Simulation summary

an interstitial O2 molecule in amorphous InGaZnO4 (cooled at 3 K/ps), at a site beside a void where it rests at charge 0 as a triplet O2 molecule, with O bonded to Zn at 2.43 Å, and O bonded to no metal; HSE06 (relaxed in HSE06) (remark: a learned potential made the glass; not checked against measurements, and a related check on crystals missed; one site in one model); (−/2−) thermodynamic transition level below the conduction band edge: 0.61 eV